compound  symmetry  theory  result
C₂Pa  I4/mmm  r²SCAN  interband ε2 (0.5 eV) 57; interband ε2 (0.75 eV) 14; interband ε2 (1 eV) 5.1; interband ε2 (1.25 eV) 2.7; interband ε2 (1.5 eV) 4.0; interband ε2 (2 eV) 10
Al₄GaMg  Cmmm  r²SCAN  interband ε2 (0.5 eV) 164; interband ε2 (0.75 eV) 94; interband ε2 (1 eV) 68; interband ε2 (1.25 eV) 43; interband ε2 (1.5 eV) 38; interband ε2 (2 eV) 33
MoRh₆Zn  P4/mmm  r²SCAN  interband ε2 (0.5 eV) 100; interband ε2 (0.75 eV) 79; interband ε2 (1 eV) 77; interband ε2 (1.25 eV) 68; interband ε2 (1.5 eV) 52; interband ε2 (2 eV) 56
BaRhSn  C2/m  r²SCAN  interband ε2 (0.5 eV) 50; interband ε2 (0.75 eV) 22; interband ε2 (1 eV) 20; interband ε2 (1.25 eV) 19; interband ε2 (1.5 eV) 16; interband ε2 (2 eV) 15
In₂Rh₃Sb  Cmcm  r²SCAN  interband ε2 (3 eV) 8.2; interband ε2 (5 eV) 8.3
Ga₃Sr  P6₃/mmc  r²SCAN  interband ε2 (0.5 eV) 83; interband ε2 (0.75 eV) 40; interband ε2 (1 eV) 32; interband ε2 (1.25 eV) 21; interband ε2 (1.5 eV) 21; interband ε2 (2 eV) 16
Ga₄PdY  Cmcm  r²SCAN  interband ε2 (3 eV) 16; interband ε2 (5 eV) 6.3
Fe₂IrZn  P4/mmm  r²SCAN  interband ε2 (3 eV) 14; interband ε2 (5 eV) 7.4
La2In3  Fdd2  r²SCAN  interband ε2 (0.5 eV) 50; interband ε2 (0.75 eV) 35; interband ε2 (1 eV) 32; interband ε2 (1.25 eV) 32; interband ε2 (1.5 eV) 28; interband ε2 (2 eV) 18
AlCo₂  Cmcm  r²SCAN  interband ε2 (0.5 eV) 53; interband ε2 (0.75 eV) 34; interband ε2 (1 eV) 26; interband ε2 (1.25 eV) 20; interband ε2 (1.5 eV) 16; interband ε2 (2 eV) 14
Ag₃Mg₂Zn  Cmmm  r²SCAN  interband ε2 (3 eV) 7.2; interband ε2 (5 eV) 2.3
AlNiTe  R3m  r2SCAN+rVV10  interband ε2 (3 eV) 11; interband ε2 (5 eV) 12